* HCOO adsorbed on Ir(111) precovered with 7.8 CO per nm², 1.03 nm² cell: RPBE//rev-vdW-DF2 (remark: the same calculation in rev-vdW-DF2 missed its lab check on clean surfaces) formation energy w.r.t. H2O(g) + CH4(g) + H2(g) 2.71 eV, adsorption energy penalty vs. the clean surface (positive = weaker binding) 0.68 eV
* OH adsorbed on Mo(321) precovered with 10.8 F per nm², 1.11 nm² cell: RPBE//rev-vdW-DF2 (remark: the same calculation in rev-vdW-DF2 missed its lab check on clean surfaces) formation energy ΔE_f with respect to gaseous H2O and H2 -0.33 eV, adsorption energy penalty vs. the clean surface (positive = weaker binding) 1.12 eV
* cyclo[C(CCH)CCHCHCH] adsorbed on Rh(211) precovered with 15.0 O per nm², 1.07 nm² cell: optB88-vdW//rev-vdW-DF2 (remark: the same calculation in rev-vdW-DF2 missed its lab check on clean surfaces; the surface itself rearranges; the search may have missed a lower arrangement of the layer) formation energy ΔE_f with respect to gaseous CH4 and H2 10.66 eV, adsorption energy penalty vs. the clean surface (positive = weaker binding) 3.95 eV